Computed values

LuScS₂BrCl [Pmm2, no. 25] by HSE06+D3 → calculated band gap 3.30 eV
Al2PAs [P21/m] by sX-LDA → calculated band gap 0.69 eV
MgZrCo [Cmcm], at 6 GPa by HSE06 → calculated band gap 0.00 eV
LaRuNiP₂ [I-4m2, no. 119] by r2SCAN → calculated band gap 0.00 eV
Ca₄AuCu [I422, no. 97], +2% biaxial strain in the (001) plane, other dimensions held by HSE06 → calculated band gap 0.00 eV
SrO₄Cl₂ [Ccce, no. 68] by N12-SX → calculated band gap 4.50 eV
BaSb2B2O7 [R32] by B1WC → calculated band gap 3.45 eV
W₃Te₄ [P6₃/m, no. 176], on the lattice of Nb3Te4 by HSE06 → calculated band gap 0.00 eV
La₂Zn₂Al₄SiGe [Amm2, no. 38] by HSE06 → calculated band gap 0.00 eV
InPS₃Se [P1, no. 1], +3% uniaxial strain along [001], other dimensions held by evGW@r2SCAN → calculated band gap 3.87 eV
BeCu₂I₄ [I-42m, no. 121] by LDA → calculated band gap 2.33 eV
Al₃InP₂AsSb [P1, no. 1] by PBEsol → calculated band gap 1.07 eV
Zr₆Ta₃Ir₂Rh [Cmmm, no. 65], +0.75% biaxial strain in the (100) plane by SG4 → calculated band gap 0.00 eV
Nb2W5 [R-3m], +0.5% biaxial strain in the (0001) plane by HSE06 → calculated band gap 0.00 eV
MgVGe [P4/nmm, no. 129], at 6 GPa by HSEsol → calculated band gap 0.00 eV
Sc₆AlN₇ [Immm, no. 71] by HSE06 → calculated band gap 1.15 eV